The reaction Sn* + SiCl4(g) → [1 Si in Sn's place]* + SnCl4(g) at a top Sn atom (originally bonded to 5 O) on clean SnO₂(110) (rutile) (1.29 nm² cell) was studied in RPBE//r2SCAN+rVV10 (remark: not checked against measurements; sensitive to the slab's thickness), where its conversion reaction energy equals -1.10 eV.